DFT results

[r2SCAN+D3(BJ)] Bi₃SbS₂Te₂Se₂ [Cm, monoclinic]: calculated density = 6.857 g/cc, average distance from each atom to its closest neighbor = 2.845 angstrom, cell length a = 19.96 angstrom, b-axis lattice constant = 4.153 angstrom, cell parameter along the c axis = 7.199 angstrom, β (conventional cell) = 95.91 degrees
[PBEsol] Sr2Ca4SnGeO2 [Cmmm]: calculated density = 4.094 g/cc, average distance from each atom to its closest neighbor = 2.600 angstrom, cell length a = 9.549 angstrom, b-axis lattice constant = 9.935 angstrom, cell parameter along the c axis = 4.779 angstrom, Sr–neighbour distance averaged over the 2 closest atoms = 2.487 angstrom
[r2SCAN] LuGaB₄ [Cmmm, orthorhombic]: calculated density = 7.866 g/cc, average distance from each atom to its closest neighbor = 1.963 angstrom, cell length a = 7.259 angstrom, b-axis lattice constant = 9.240 angstrom, cell parameter along the c axis = 3.625 angstrom, Ga–neighbour distance averaged over the 11 closest atoms = 2.399 angstrom
[PBE] Ga₄Al₄N₄AsP₃ [R3m, rhombohedral]: calculated density = 3.909 g/cc, average distance from each atom to its closest neighbor = 2.056 angstrom, cell length a = 7.136 angstrom, cell parameter along the c axis = 17.65 angstrom, P–neighbour distance averaged over the 4 closest atoms = 2.308 angstrom, As–neighbour distance averaged over the 4 closest atoms = 2.358 angstrom